Calculated properties

When a Zn atom (neighbours O at 1.92, 1.96, 2.11 and 2.20 Å; nearest metal Ga at 2.78 Å; 2.53 Å from the defect) at interstitial H (charge +1; as a hydroxyl; nearest metals Zn at 2.4 Å, Zn at 2.5 Å, Zn at 2.5 Å, In at 2.7 Å and Ga at 2.9 Å) in InGaZnO4 in the amorphous phase is calculated with r2SCAN meta-GGA (remark: not checked against measurements; a learned potential made the glass; without the cell's charged background, about 0.2 eV higher per unit of positive charge; with the core hole its sign may differ), the initial-state Zn 1s binding-energy shift (relative to its element's mean in the defect-free film) is 0.31 eV and the initial-state Zn 1s binding-energy shift (relative to the same atom without the defect) is 0.36 eV.